Computed values

Within rev-vdW-DF2, SiOC(CF3)(CHC(CF3)(O))* on Cu(111) (remark: some starts fell apart, so it may be short-lived) is found to have a longest C-F bond length within the adsorbate of 1.36 Å.